Simulation summary

surface step BHOC(CF3)(CHC(CF3)(O))* → BOC(CF3)(CHC(CF3)(O))* + H* on the Rh(111) surface / optB88-vdW//rev-vdW-DF2 (remark: not checked against measurements) / reaction energy (each species adsorbed separately): -0.07 eV
surface reaction Al(CH3CH(CH2)CH3)2(ads) → Al(CH3CH(CH2)CH3)(ads) + CH3CH(CH2)CH3(ads) on CoAl(110) with Al/Co termination / r²SCAN+rVV10//rev-vdW-DF2 (remark: this method puts whole depositions too far uphill; the slab's lower magnetic state isn't used) / reaction energy (each species adsorbed separately): -0.43 eV
bare W(110) slab, reaction [C3H7O]* + HfCl4 → Cl* + [C3H7O]HfCl3 at a full inhibitor layer of isopropanol (bound by iPrOH → C3H7O* + ½ H2; 4.0 per nm²), 1.48 nm² cell / r²SCAN+rVV10 (remark: not checked against measurements) / reaction energy (from the separated reactants to the adsorbed products): -1.03 eV
reaction NbH3Cp2* → NbH3(Cp)* + (Cp)* on Si-terminated NbSi2(10-12) / optB88-vdW//rev-vdW-DF2 (remark: this method puts whole depositions too far uphill; the surface itself rearranges) / reaction energy (each species adsorbed separately): -1.28 eV
surface reaction CH2CHCH2_ads → CH2CCH2_ads + H_ads on single-crystal Cu(111) / RPBE//rev-vdW-DF2 (remark: not checked against measurements) / reaction energy (each species adsorbed separately): 1.06 eV
model Ru native oxide: disordered RuO2 overlayer on Ru(0001), 3.8 OH per nm², reaction Ru(tmm)(CO)3 → Ru(tmm)(CO)2* + CO (Ru(tmm)(CO)3 = tricarbonyl(trimethylenemethane)ruthenium) at a full inhibitor layer of (dimethylamino)trimethylsilane (bound by SiMe3(NMe2) + H* → SiC3H9* + C2H7N; 2.5 per nm²), 1.57 nm² cell / rev-vdW-DF2//r²SCAN+rVV10 (remark: not checked against measurements; a surface atom is drawn up, over an unknown barrier; its electronic state is in doubt; one patch of a glass that a learned potential made) / reaction energy (from the separated reactants to the separated products): 1.93 eV
cleavage of Si(CH3)(OC(CH3)(CHC(CH3)(O))) adsorbed on Ir(111) into surface-bound SiOC(CH3)(CHC(CH3)(O)) and CH3 fragments / r²SCAN+rVV10//rev-vdW-DF2 (remark: not checked against measurements) / reaction energy (each species adsorbed separately): 0.69 eV
(2×1)-reconstructed Si(100) carrying one F on every dimer atom, etch step (*Ge)SiF3 + *Ge-F → *Ge + *Ge + SiF4(g) (SiF4 leaving, with a neighbour's F; once the site has reacted with 2 F2; Ge in place of three of the site's Si neighbours), 1.18 nm² cell / HSE06-D3(BJ)//r²SCAN+rVV10 (remark: r2SCAN+rVV10 missed its lab check on desorption) / reaction energy (to the separated products): -0.20 eV / desorption energy of the gaseous product: 0.38 eV
surface reaction SiHN(C(CH3)(NCH(CH3)2))(CH(CH3)2)(ads) → SiN(C(CH3)(NCH(CH3)2))(CH(CH3)2)(ads) + H(ads) on CoSi2(110) with Co/Si termination / optB88-vdW//rev-vdW-DF2 (remark: not checked against measurements) / reaction energy (each species adsorbed separately): -0.41 eV
breakup of surface-bound CH3CHCH2 into surface-bound CH3CHCH and H fragments on (021)-oriented, Si-terminated C49 TiSi2 (crystal axes chosen so that a < c < b) / rev-vdW-DF2 (remark: not checked against measurements) / reaction energy (each species adsorbed separately): -0.19 eV
a-SiCN:H (21 at.% H, Si46N32C26H28), reaction Si-N + HF → Si-F + H-N of one molecule with one Si-N bond, mean over 2 typical bonds / PBE0-D3(BJ) on r²SCAN+rVV10 geometries (remark: the same calculation in r2SCAN+rVV10 missed its lab check on reaction energies; the glass is a bond-switching model; this glass's gap and easiest reactions may be those of defects; many such bonds gave no path; at some sites the attacked bond doesn't fully break) / reaction energy (from the free gas and the empty glass, negative if favourable): 0.33 eV
NH3(ads) → NH2(ads) + H(ads) on Ru(0001) at a NH precoverage of 5.9 nm⁻², 1.02 nm² cell / r²SCAN+rVV10//rev-vdW-DF2 (remark: not checked against measurements; the layer rearranges into a lower form than its reference) / reaction energy (each species adsorbed separately): -0.15 eV
the reaction MoOCl4* → MoCl4* + O* on Mo(110) precovered with 5.3 Cl per nm², 1.12 nm² cell / rev-vdW-DF2 (remark: this method puts whole depositions too far uphill; the layer rearranges into a higher form than its reference, and a lower one may exist; it may split as it lands) / reaction energy (each species adsorbed separately): -0.76 eV
the reaction AlCpI2* → AlCpI* + I* on Al/Ir-terminated IrAl(110) / RPBE//rev-vdW-DF2 (remark: this method puts whole depositions too far uphill) / reaction energy (each species adsorbed separately): -0.51 eV
bare TiN(100) surface, reaction Ru(C6H6)(chd) → Ru(chd)* + C6H6* (and then C6H6 leaves to the gas; Ru(C6H6)(chd) = (benzene)(1,3-cyclohexadiene)ruthenium), 1.16 nm² cell / rev-vdW-DF2//r²SCAN+rVV10 (remark: not checked against measurements) / reaction energy (from the separated reactants to the adsorbed products): -1.55 eV / reaction energy (from the separated reactants to the separated products): -0.82 eV / desorption energy of the gaseous product: 0.73 eV
the reaction NO* → N* + O* on Si-terminated NiSi2(111) / RPBE//rev-vdW-DF2 (remark: not checked against measurements; the surface itself rearranges) / reaction energy (each species adsorbed separately): -1.35 eV
phosphosilicate glass with one P to eight Si (modelled as Si32P4O74), reaction P-O + HF → P-F + H-O of one molecule with one P-O bond, mean over 3 typical bonds / rev-vdW-DF2 on r²SCAN+rVV10 geometries (remark: the same calculation in r2SCAN+rVV10 missed its lab check on reaction energies; the glass is a bond-switching model) / reaction energy (from the free gas and the empty glass, negative if favourable): -0.04 eV
CH3C(CH3)NCCH2(a) → CH3C(CH3)NC(a) + CH2(a), NiSi(111), Ni/Si termination / RPBE//rev-vdW-DF2 (remark: not checked against measurements) / reaction energy (each species adsorbed separately): -0.38 eV
a-WO3 surface (4.1 OH nm⁻²) representing the native oxide of tungsten, reaction O-H* + Hf(NMe2)4 → O-Hf(NMe2)3* + HNMe2 (Hf(NMe2)4 = tetrakis(dimethylamido)hafnium) at a full inhibitor layer of bis(dimethylamino)dimethylsilane (bound by SiMe2(NMe2)2 + 2 H* → SiC4H13N* + C2H7N; 2.0 per nm²), less one molecule per cell,, 1.46 nm² cell / rev-vdW-DF2//r²SCAN+rVV10 (remark: not checked against measurements; one patch of a glass that a learned potential made) / reaction energy (from the separated reactants to the adsorbed products): -0.94 eV / reaction energy (from the separated reactants to the separated products): -1.41 eV
OSG network (SiCOH) of composition Si30C10O55H30 with a third as many CH3 groups as silicon atoms, reaction Si-CH3 + NH3 → Si-NH2 + CH4 of one molecule with one Si-CH3 bond, at one 1.83 Å bond picked as typical, with the attacked Si bonded to 3 O and 1 C, and the leaving C to 3 H and 1 Si at angles of 108°, 112° and 113° to the bond / r²SCAN+rVV10 (remark: this method missed its lab check on reaction energies; the glass is a bond-switching model) / reaction energy (from the free gas and the empty glass, with the by-product removed to the gas, negative if favourable): -0.66 eV
elementary step CH3CH(CH3)CH3* → CH3CH(CH2)CH3* + H* at the Al/Rh-terminated (110) surface of RhAl / optB88-vdW//rev-vdW-DF2 (remark: not checked against measurements) / reaction energy (each species adsorbed separately): 0.50 eV
amorphous Si3N4 with 4.3 NH2 and 4.3 NH per nm², reaction N-H* + Ru(EtCp)2 → N-Ru(EtCp)* + EtCpH (Ru(EtCp)2 = bis(ethylcyclopentadienyl)ruthenium) at a full inhibitor layer of butylamine (bound by BuNH2 → C4H11N*; 1.7 per nm²), less one molecule per cell,, 1.16 nm² cell / optB88-vdW//r²SCAN+rVV10 (remark: not checked against measurements; its edge-sharing tetrahedra may be unusually reactive; one patch of a glass that a learned potential made; the separated products may be too high; the slab has a lower form) / reaction energy (from the separated reactants to the separated products): 1.21 eV
decomposition BBB* → B2* + B* over Si-terminated PtSi(011), indexed with b < a < c / optB88-vdW//rev-vdW-DF2 (remark: not checked against measurements) / reaction energy (each species adsorbed separately): 1.12 eV
organosilicate glass (SiCOH) with two methyl groups to three Si (modelled as Si27C18O45H54), reaction Si-CH3 + NH3 → Si-NH2 + CH4 of one molecule with one Si-CH3 bond, lowest found in a search over such bonds / r²SCAN+rVV10 (remark: this method missed its lab check on reaction energies; the glass is a bond-switching model) / reaction energy (from the free gas and the empty glass, with the by-product removed to the gas, negative if favourable): -0.81 eV
amorphous Al2O3 surface bearing 7.2 OH groups per nm², reaction AsH3 → AsH2* + H* (with the H going to the surface's O), 1.11 nm² cell / HSE06-D3(BJ)//r²SCAN+rVV10 (remark: not checked against measurements; one patch of a glass that a learned potential made; the slab has a lower form) / reaction energy (from the separated reactants to the adsorbed products, with the surface annealed): -0.19 eV
surface reaction CH2NH(ad) → CH2(ad) + NH(ad) on Si-terminated MoSi2(10-11) (hexagonal phase) / RPBE//rev-vdW-DF2 (remark: not checked against measurements) / reaction energy (each species adsorbed separately): -0.61 eV
amorphous SiO2 with a surface concentration of 1.4 free –OH sites/nm², etch step (*O)3SiF + HF(g) + HF(g) → (*O)2SiF2 + *OH + HF(g) (HF breaking the Si-O back bond, with a second HF as the proton's relay), at the Si that starts bonded to F at 1.58, O at 1.63, O at 1.63 and O at 1.65 Å, whose 1.65 Å bond breaks, 1.45 nm² cell / rev-vdW-DF2//r²SCAN+rVV10 (remark: not checked against measurements; one patch of a glass that a learned potential made; one site of one small amorphous model; the surface is metastable, as it has a lower form) / reaction energy (from the separated reactants to the separated products, at the best site found): -1.83 eV
reaction CH3CH(CH3)NC(CH3)O* + O* → CH3CH(CH2)NC(CH3)O* + OH* on the Co(0001) surface / RPBE//rev-vdW-DF2 (remark: not checked against measurements) / reaction energy (each species adsorbed separately): 0.55 eV
amorphous HfO2 surface bearing 6.7 OH groups per nm², reaction MoO2Cl2 → MoO2Cl* + Cl* at a full inhibitor layer of acetylacetone (enol) (bound by Hacac + OH* → C5H7O2* + H2O; 3.3 per nm²), 1.19 nm² cell / r²SCAN+rVV10 (remark: not checked against measurements; a surface atom is drawn up, over an unknown barrier; one patch of a glass that a learned potential made) / reaction energy (from the separated reactants to the adsorbed products): -0.50 eV
Al(CH3)2ClF* + TiF3* → Ti(CH3)F3* + Al(CH3)ClF* step on the (110) surface of Al3Ti with Al termination / optB88-vdW//rev-vdW-DF2 (remark: this method puts whole depositions too far uphill) / reaction energy (each species adsorbed separately): -0.60 eV
NH* → H* + N* on Al-terminated θ-CuAl2(001) / optB88-vdW//rev-vdW-DF2 (remark: not checked against measurements) / reaction energy (each species adsorbed separately): 0.46 eV
the reaction RuH(PF3)2* → RuH(PF3)* + PF3* on Ru/Si-terminated CsCl-type RuSi(110) / rev-vdW-DF2 (remark: this method puts whole depositions too far uphill) / reaction energy (each species adsorbed separately): 0.09 eV